First-principles data

* AcIF$_{2}$ (R$\bar{3}$m): DFT (PBEsol) theoretical band gap 4.32 eV
* LuHS (P$\bar{6}$m2): hybrid DFT (HSE06) theoretical band gap 2.30 eV